DFT results

Task: estimate the HSE06 on r²SCAN geometries result for an O atom (bonded to 3 In and 1 Zn; 3.68 Å from the defect) at an O vacancy holding two H (charge +2; as one H on metal and a hydroxyl; the missing O was bonded to 3 In and 1 Ga; nearest metals Ga at 1.8 Å, In at 2.3 Å, In at 2.3 Å, In at 2.3 Å and In at 3.5 Å) in amorphous indium gallium zinc oxide with an atomic ratio of In:Ga:Zn = 5:1:3 (remark: such values missed their lab check; a learned potential made the glass).
Answer: NQCC C_Q for ¹⁷O 3.62 MHz

Task: estimate the HSE06 on r²SCAN geometries result for an O atom (bonded to 2 In, 1 Ga and 1 Zn at 1.83 to 2.21 Å) in amorphous InGaZnO<sub>4</sub> generated with a cooling rate of 270 K/ps (quenched, defect-free, sample ID 1) (remark: such values missed their lab check; a learned potential made the glass).
Answer: NQCC C_Q for ¹⁷O -2.72 MHz

Task: estimate the HSE06 on r²SCAN geometries result for an O atom (bonded to 4 In; 2.65 Å from the defect) at interstitial H (charge -1; as a hydroxyl; nearest metals Ga at 2.4 Å, In at 2.4 Å, Zn at 2.6 Å, In at 2.8 Å and In at 3.1 Å) in amorphous indium gallium zinc oxide with an atomic ratio of In:Ga:Zn = 10:1:1 (remark: such values missed their lab check; a learned potential made the glass; metals trap two of the electrons, and in HSE06 such forms are almost never as stable as charge +1; includes a lasting rearrangement of the glass).
Answer: NQCC C_Q for ¹⁷O -3.26 MHz

Q: What does r2SCAN give for an O atom (bonded to 3 Ga at 1.83 to 1.97 Å) in Ga<sub>2</sub>O<sub>3</sub> in the amorphous phase (quenched, defect-free, sample ID 1) (remark: such values missed their lab check; a learned potential made the glass)?
A: The NQCC C_Q for ¹⁷O is 5.43 MHz and the η (EFG) is 0.40.

Q: What does LAK on r²SCAN geometries give for an O atom (neighbours In at 2.11 Å (which has 5 O), In at 2.16 Å (5 O), In at 2.25 Å (5 O), In at 2.37 Å (5 O); 2.83 Å from the defect) at an O vacancy holding one H (charge +1; as H on metal; the missing O was bonded to 4 In; nearest metals In at 2.1 Å, In at 2.2 Å, In at 2.3 Å, In at 3.0 Å and Ga at 3.3 Å) in a-InGaO (In:Ga = 3:1) (remark: such values missed their lab check; a learned potential made the glass; the sign means little, as η is near 1)?
A: The NQCC C_Q for ¹⁷O is 2.03 MHz and the η (EFG) is 0.95.

Q: What does r2SCAN give for an O atom (bonded to 1 In, 1 Ga and 1 Zn; 3.11 Å from the defect) at an O vacancy (charge +2; the missing O was bonded to 1 In, 1 Ga and 2 Zn; nearest metals Zn at 2.0 Å, Ga at 2.1 Å, In at 2.3 Å, Zn at 2.8 Å and Zn at 3.0 Å) in amorphous indium gallium zinc oxide with an atomic ratio of In:Ga:Zn = 5:1:6 (remark: such values missed their lab check; a learned potential made the glass)?
A: The NQCC C_Q for ¹⁷O is 5.25 MHz and the η (EFG) is 0.14.

Q: What does r2SCAN give for an O atom (bonded to 2 In, 1 Ga and 1 Zn; 2.67 Å from the defect) at an O vacancy holding two H (charge +2; as one H on metal and a hydroxyl; the missing O was bonded to 4 In; nearest metals In at 2.0 Å, In at 2.2 Å, In at 2.3 Å, In at 2.5 Å and Ga at 3.5 Å) in amorphous indium gallium zinc oxide with an atomic ratio of In:Ga:Zn = 3:1:2 (remark: such values missed their lab check; a learned potential made the glass; includes a lasting rearrangement of the glass; the sign means little, as η is near 1)?
A: The NQCC C_Q for ¹⁷O is -3.68 MHz and the η (EFG) is 0.95.

Task: estimate the LAK on r²SCAN geometries result for an O atom (bonded to 1 Ga and 3 Zn; 3.64 Å from the defect) at an O vacancy (charge 0; the missing O was bonded to 1 In, 1 Ga and 1 Zn; nearest metals Zn at 1.5 Å, Ga at 1.7 Å, In at 2.1 Å, Ga at 2.9 Å and Zn at 3.5 Å) in amorphous indium gallium zinc oxide with an atomic ratio of In:Ga:Zn = 2:1:1 (remark: such values missed their lab check; a learned potential made the glass).
Answer: NQCC C_Q for ¹⁷O 3.71 MHz

Task: estimate the HSE06 on r²SCAN geometries result for an O atom (bonded to 1 In, 1 Ga and 2 Zn; 2.89 Å from the defect) at an O vacancy (charge 0; the missing O was bonded to 2 Ga and 1 Zn; nearest metals Ga at 1.4 Å, Ga at 1.4 Å, Zn at 2.1 Å, In at 3.1 Å and Zn at 3.2 Å) in amorphous indium gallium zinc oxide with an atomic ratio of In:Ga:Zn = 1:1:2 (remark: such values missed their lab check; a learned potential made the glass; the sign means little, as η is near 1).
Answer: NQCC C_Q for ¹⁷O 2.27 MHz

Q: What does LAK on r²SCAN geometries give for an O atom (bonded to 1 Ga and 3 Zn; 3.68 Å from the defect) at an O vacancy holding two H (charge +2; as one H on metal and a hydroxyl; the missing O was bonded to 1 Ga and 2 Zn; nearest metals Ga at 1.8 Å, Zn at 1.9 Å, Zn at 2.9 Å, Ga at 3.3 Å and Zn at 3.4 Å) in amorphous indium gallium zinc oxide with an atomic ratio of In:Ga:Zn = 1:1:4 (remark: such values missed their lab check; a learned potential made the glass)?
A: The NQCC C_Q for ¹⁷O is 1.93 MHz.